compound; system; theory; remark; result
ilmenite-type CaSnO3(0001) with a BeO(0001)A overlayer; -; r2SCAN+rVV10 with HSE06 band edges; -; "valence-band offset (BeO minus CaSnO3) 1.71 eV; conduction-band offset (BeO minus CaSnO3) 6.51 eV"
cubic GeTe(100)/MgSb2O6(100) interface; -; r2SCAN+rVV10; -; "ideal work of separation 0.95 J/m2; minimum interfacial distance 1.83 angstrom; interfacial dipole energy -1.44 eV"
Nb3Os on c-BN(110); -; r2SCAN with HSE06 band edges; this method failed its lab check; "n-SBH 2.97 eV; p-SBH 2.81 eV"
K(110) on Si-terminated Mo3Si(110); -; r2SCAN+rVV10; -; "ideal work of separation 1.11 J/m2; metal–substrate work of adhesion W_a (not exceeding 2σ_metal) 0.26 J/m2; equilibrium contact angle 0 degrees; metal–substrate distance 2.38 angstrom"
ε-GaSe(0001) with a Rb2Se(111) overlayer; -; r2SCAN+rVV10 with HSE06 band edges; -; "valence-band offset (Rb2Se minus GaSe) 1.09 eV; conduction-band offset (Rb2Se minus GaSe) 1.94 eV"
Cu3Al(100)/cubic GaN(110) interface; -; r2SCAN+rVV10; -; "minimum interfacial distance 1.87 angstrom; interfacial dipole energy 0.10 eV"
HfO2(011) (Pbca)/TiAl(101) interface; -; r2SCAN+rVV10; "an idealized interface; this method failed its lab check"; "ion-relaxed inverse interfacial capacitance C_i⁻¹ -0.5 m²/F; static EOT adder with relaxed ions -0.2 angstrom"
Fm-3m YSe(100) on P4mm PbTiO3(100); -; r2SCAN+rVV10; this method failed a lab check: work of separation; ideal work of separation 2.77 J/m2
Sc3Si5 on Si(001), with segregated S; -; r2SCAN with HSE06 band edges; this method failed its lab check; "n-SBH 0.07 eV; p-SBH 1.05 eV"
crystalline NbAlN2/amorphous ZrO2, interfacial oxygen 2 nm⁻²; -; r2SCAN with HSE06 band edges; "a learned potential made the glass; doubtful"; p-SBH 4.213 eV
film of Zr3Ge(110) on LiZnP(110); -; r2SCAN+rVV10 with HSE06 band edges; this method failed a lab check: a barrier's change between two metals on one substrate; "n-SBH 0.47 eV; p-SBH 1.38 eV"
AlAs1−xPx (x = 0.25)/GaAs1−xPx (x = 0.8125) heterojunction, (001) orientation, at the in-plane lattice constant of In0.125Ga0.875P; -; HSE06 with spin–orbit coupling; -; "conduction-band offset (GaAs0.1875P0.8125 minus AlAs0.75P0.25) 0.497 eV; valence-band offset (AlAs0.75P0.25 minus GaAs0.1875P0.8125) -0.204 eV; calculated bandgap of AlAs0.75P0.25 1.795 eV; calculated bandgap of GaAs0.1875P0.8125 2.088 eV"
As in place of Si at the interface of TiN(111) on 4H-SiC(0001); 0.76×10¹⁴ per cm²; r2SCAN meta-GGA; "carriers limit the shift; an idealized interface; this method failed its lab check on Si and Ge"; electron Schottky barrier height shift, doped minus undoped -0.35 eV
P-3m1 PdTe2(0001) on P63/mmc Na3Sb(0001); -; r2SCAN+rVV10 with HSE06 band edges; this method failed a lab check: a barrier's change between two metals on one substrate; "n-SBH 0.81 eV; p-SBH 0.08 eV"
ScSe on GaP(001); -; r2SCAN with HSE06 band edges; this method failed its lab check; "n-SBH 0.92 eV; p-SBH 1.31 eV"
Fm-3m InTe(100) on P21 HfZrO4(001) [ferroelectric hafnia (100)]; -; r2SCAN+rVV10; -; "minimum interfacial distance 2.35 angstrom; interfacial dipole energy -0.34 eV"
Au(111) on quartz-structured GeO2(0001); -; r2SCAN+rVV10; -; metal–substrate distance 2.98 angstrom
Sr3BiN(100)/HfO2(010) (Pbca) interface; -; r2SCAN+rVV10; -; "ideal work of separation 1.74 J/m2; minimum interfacial distance 1.94 angstrom"
InAs1−xPx (x = 0.125)/InxAl1−xAs (x = 0.8125) heterojunction, (001) orientation, at the in-plane lattice constant of InAs; -; HSE06 with spin–orbit coupling; -; "conduction-band offset (In0.8125Al0.1875As minus InAs0.875P0.125) 0.189 eV; valence-band offset (InAs0.875P0.125 minus In0.8125Al0.1875As) 0.018 eV; calculated bandgap of InAs0.875P0.125 0.382 eV; calculated bandgap of In0.8125Al0.1875As 0.589 eV"
WS2 on In2Se3-tet; -; r2SCAN+rVV10 with HSE06 band edges; -; conduction-band offset (WS2 minus In2Se3-tet) 0.169 eV
Ni2Si(100)/hexagonal CdS(11-20) interface; -; r2SCAN+rVV10; -; "minimum interfacial distance 2.20 angstrom; interfacial dipole energy 0.01 eV"
WSi2(110)/LaRh2(100) interface; -; r2SCAN+rVV10; -; "ideal work of separation 3.65 J/m2; minimum interfacial distance 2.23 angstrom; work function of WSi2 minus that of LaRh2 0.34 eV"
cubic CuI(110) with a ZnTe(110) overlayer; -; r2SCAN+rVV10; not checked against measurements; "valence-band offset (ZnTe minus CuI) -0.40 eV; conduction-band offset (ZnTe minus CuI) -0.35 eV"
InP/In0.5Al0.25Ga0.25As heterojunction, (001) orientation, at the in-plane lattice constant of InP; -; HSE06 with spin–orbit coupling; -; "conduction-band offset (In0.5Al0.25Ga0.25As minus InP) -0.062 eV; valence-band offset (InP minus In0.5Al0.25Ga0.25As) -0.309 eV; calculated bandgap of InP 1.384 eV; calculated bandgap of In0.5Al0.25Ga0.25As 1.013 eV"